Simulation summary

With r2SCAN, we obtain for GeBi2Te4 (I-4m2) a formation energy from the elements of -0.06 eV per atom. Experiment gives GeBi2Te4 (R-3m) a formation enthalpy of -114 kJ/mol.
Calculations on ZrTiV4N2 (Imma, no. 74) with PET-OMat-S (machine-learned potential) yield a formation energy from the elements of -0.87 eV per atom.
With r2SCAN, we obtain for Mo_{I} (site 2 of 4) in NaAuI4O12 (P1, no. 1) (1 in 8) a net magnetic moment of the simulation cell (spin only) of 1 μ_B and a largest single-site spin moment (m_max) of 0.491 μ_B.
Calculations on a sheet of AsNbO4 (P-1) (2 layers) with rVV10 yield a cleavage energy Ecl of 0.36 J m⁻².
With PBEsol, we obtain for the (100) face of CaTl2I4 (C2/m, no. 12) (19.6 Å film) (remark: doubtful: the cells may differ in a second way, such as a distortion that only some of them made, so their differences needn't come from the stated change) a surface energy γ of 0.02 J m⁻².
With r2SCAN, we obtain for the (010) face of Ba2SrS3 (Immm, no. 71) (9.3 Å film) a CBM depth below vacuum of 1.81 eV.
Calculations on neutral V_{Pd} in Pd3TlH (Pm-3m, no. 221) (40-atom cell) with MGGAC yield a density of states within about 0.4 eV of the Fermi energy of 0.121 states/eV per atom.
With optB88-vdW, we obtain for Al_{Hg} (next to 1 S, 1 Se and 2 Te) in Hg4SSe2Te (P1, no. 1) (1 in 16) a theoretical electronic gap between occupied and empty levels of 0.000 eV.